First-principles data

beta-trisilicon tetranitride, phosphorus at the silicon position (PSi), charge 0, spin 1/2, about C1 symmetry, nucleus: Si with 4 N at 1.73 Å, 4.9 Å from the atom with the most spin / r2SCAN on HSE06 geometries (remark: this charge is never the stable one; the isotropic part lacks core polarization) / isotropic HFCC of ²⁹Si -38.2 MHz / ²⁹Si anisotropic hyperfine parameter b (with A∥ = a + 2b) -1.93 MHz
wurtzite AlN with Hf on 12.5% of the cation sites and compensating vacancies on 4.17% of the cation sites, stress-free, one quasi-random Al40Hf6N48 cell / r2SCAN (remark: not checked against measurements) / a lattice parameter 3.183 Å / c 4.968 Å
gas-phase reaction [Zn(NHtBu)2]2 → 2 Zn(NHtBu)2 / PBE0-D3(BJ) (remark: not checked against measurements) / dissociation enthalpy at 298 K 157.7 kJ/mol / ΔS of reaction at T = 298 K and p = 1 bar 228 J/(mol K)
O_i in amorphous Ga₂O₃, at a site where it rests at charge 0 as a peroxide ion, with O bonded to Ga at 1.92 Å, Ga at 2.08 Å, and O bonded to Ga at 1.89 Å, Ga at 2.10 Å, Fermi level at the conduction band minimum, against ½O2 / HSE06 (relaxed in HSE06) (remark: a learned potential made the glass; not checked against measurements, and a related check on crystals missed; one site in one model; includes a lasting rearrangement of the glass) / formation energy in charge state -2 -2.05 eV
a free-standing (101) film of 8 cation layers cut from polar orthorhombic (Pca21) Hf0.5Zr0.5O2, polar axis c, Hf and Zr in alternate planes, at -1.5% biaxial strain, with 1 × (OH⁻ added on the positive face and H⁺ added on the negative face) per 36 Å² cell / r2SCAN+rVV10 (remark: not checked against measurements; sensitive to the arrangement of H) / ΔE_vac (P+ surface minus P− surface) 0.03 eV
H2O2 adsorbed on Mo(110), with half a layer of O in threefold hollows (2×1), coverage 0.89 per nm², intact / RPBE (remark: not checked against measurements; at best metastable, as a reacted form is lower in r2SCAN+rVV10) / binding energy to the surface (negative if bound) -0.20 eV
nitrogen-doped polar orthorhombic HfO₂ (space group Pca2_1), N on 3.12% of anion sites, compensating V_O on 1.56% of O sites, (111) film at 0% biaxial strain, Hf32O61N2 cell, single domain, axis 1 the long one and 3 along the polarization as counted from fluorite / LDA (remark: not checked against measurements) / d33,f along the film normal -1.10 pm/V
formation of the AlF₂⁺/NH₂⁻ ion pair in electron collisions with free AlF₂(NH₂) molecules / CCSD(T)//ωB97X-D3(BJ) (remark: not checked against measurements) / reaction threshold energy from thermochemistry at 0 K 12.53 eV